First-principles data

## CHCHC(ads) → CHC(ads) + CH(ads) on Si-terminated t-WSi$_{2}$(112)
r2SCAN+rVV10//rev-vdW-DF2 results
remark: not checked against measurements; the surface itself rearranges
energy of reaction with all species adsorbed separately: -0.03 eV

## a-InGaZnO$_{4}$ functionalized with OH at 6.9 groups/nm², surface Zn atom (bonded to 4 O; 3.5 Å below the adsorbate-free surface's top heavy atom; one of 2 alike) beside reacted AlEt3 (split into C4H10Al (on O) and C2H5 (on Ga)), θ = 0.86 nm⁻²
r2SCAN+rVV10 results
remark: one small patch, and a learned potential made the glass; the surface is metastable, as it has a lower form; other products may be lower
Zn-O bond length (min): 1.85 Å
longest Zn–O bond: 2.10 Å